First-principles data

- α-cristobalite SiO2(101) with 4.9 single silanols per nm², reaction O-Si(SiCl3)Cl(OH)* + H2O → O-Si(SiCl3)(OH)2* + HCl (co-reactant's ligand exchange; following O-H* + Si2Cl6 → O-Si(SiCl3)Cl2* + HCl and then O-Si(SiCl3)Cl2* + H2O → O-Si(SiCl3)Cl(OH)* + HCl; the grafted Si is bonded to one O of the surface; SiCl3 = trichlorosilyl), 1.63 nm² cell: transition-state theory on r2SCAN+rVV10 (remark: this method missed its lab check on barriers; a higher saddle may lie on the way; a lower path may exist) log_10 k(300 °C) for barrier crossing by the adsorbed reactant (k in s⁻¹) 2.5, log_10 k(400 °C) for barrier crossing by the adsorbed reactant (k in s⁻¹) 3.8